First-principles data

Q: What does r²SCAN on HSE06 geometries give for La on Hf's site next to Si on Hf's site in monoclinic HfO2 [P21/c] (charge 0, spin 1/2, about C1 symmetry) (remark: a lower, rearranged state exists)?
A: The integrated spin density summed over all Hf sites is -0.02 electrons, the integrated spin density summed over all La sites is 0.01 electrons, the integrated spin density summed over all O sites is 1.02 electrons and the integrated spin density summed over all Si sites is 0.00 electrons.